compound  case  theory  remark  surface-normal component of the infrared intensity per cell [km/mol]
hydroxylated (101) face of α-cristobalite SiO2 with 4.9 OH nm⁻² present as single silanols  band of the torsion of OH bonded to Si (the lower in wavenumber of 2 such; one mode per cell) at the reacting site after the step O-Ru(C5H5)(CO)2* + H2O → O-Ru(OH)(CO)2* + CpH (earlier: RuCpEt(CO)2 binds at O-H and loses Et as C2H6), 1.6 nm² per periodic cell  rev-vdW-DF2  not checked against measurements; the product may have lower forms; less sure, as it couples to atoms that were held  1.5
a-InGaZnO4 with 6.9 surface OH sites per nm²  band of the bend of OH bonded to Ga (the lower in wavenumber of 2 such; one mode per cell) at the reacting site before the step O-H* + TiCl4 → O-TiCl3* + HCl, 1.2 nm² per periodic cell  DFT-PBEsol  not checked against measurements; one small patch, and a learned potential made the glass  22
otherwise hydrogen-saturated 2×1 silicon (001) surface  band of the antisymmetric Si-H stretch of SiH3 bonded to Si (mixed with the antisymmetric Si-H stretch of SiH3 bonded to C; one mode per cell) at the reacting site after the step Si2H6(g) → SiH3* + SiH3* (at the two atoms of one dimer (bare Si and bare C)), 2.4 nm² per periodic cell  rev-vdW-DF2  not checked against measurements; the product may have lower forms  1.2
β-Si3N4(0001) with NH2 and NH coverages of 6.0 and 6.0 nm⁻²  band of the O-C stretch of CH3 bonded to O (2 modes per cell) at the reacting site after the step N-H* + Si(nPr)(OMe)3 → N-Si(nPr)(OMe)2* + MeOH, 1.5 nm² per periodic cell  rev-vdW-DF2  not checked against measurements; the product may have lower forms  29